Simulation summary

At the r2SCAN level, a neutral O vacancy defect in Sr3La2Co4FeO15 [R3m, rhombohedral] shows a change of the net moment by a vacancy of 0.10 μB.
According to r²SCAN+rVV10, a neutral Cu vacancy defect in CsCuWTe4 [I-4, tetragonal] has a change of the net moment by a vacancy of 0.00 μB.
According to r2SCAN, a neutral N vacancy defect in GdMoN3 [C2/c, monoclinic] has a change of the net moment by a vacancy of 1 μB.
According to r²SCANh, a neutral O vacancy defect in beta-MgMoO4 has a change of the net moment by a vacancy of 0.00 μB.
According to r2SCAN, a neutral O vacancy in Pb5Ru8O26 [R-3m] has a change of the net moment by a vacancy of 1.1 μB.
At the r²SCAN+rVV10 level, a neutral Ag vacancy defect in ordered AgHg2CdInTe0.5S4.5 [C2, monoclinic] shows a change of the net moment by a vacancy of 0.00 μB.
At the r2SCAN level, a neutral N vacancy in MnMoN2 [Pbcm] shows a change of the net moment by a vacancy of 1 μB.
According to r²SCAN+U, a neutral O vacancy defect in BaFeO3 [R3m, rhombohedral] has a change of the net moment by a vacancy of 0.00 μB.
At the r2SCAN level, a neutral O vacancy defect in Ti2GeO6 [Pbcn, orthorhombic] shows a change of the net moment by a vacancy of 0.00 μB.
According to r2SCAN, a neutral O vacancy defect in CsBa7Ir12O36(O2) [P1, triclinic] has a change of the net moment by a vacancy of 0.01 μB.
At the r²SCAN+rVV10 level, a neutral Y vacancy in Y2BeTe4 [Pnma] shows a change of the net moment by a vacancy of 1.52 μB.
At the r²SCAN+rVV10 level, a neutral Mo vacancy defect in 3R-MoSeS shows a change of the net moment by a vacancy of 0.00 μB.
According to r2SCAN, a neutral Co vacancy defect in CoRuAl2 [Fm-3m, cubic] has a change of the net moment by a vacancy of 1.29 μB.
According to r2SCAN, a neutral N vacancy in Sc4O3N2 [Cmcm] has a change of the net moment by a vacancy of 0.00 μB.
According to r2SCAN, a neutral Mg vacancy defect in MgVO2 [R-3m, rhombohedral] has a change of the net moment by a vacancy of 0.61 μB.
At the r²SCAN+rVV10 level, a neutral Te vacancy defect in Ca7Mg2Sb2Te6 [P-3m1, trigonal] shows a change of the net moment by a vacancy of 0.00 μB.